{"compound": "monoclinic IrN2", "space_group": "P2_1/c", "system": "Ag_Ir, substitution level 1/16", "method": "GGA-PBEsol", "substitution energy [eV]": 3.1}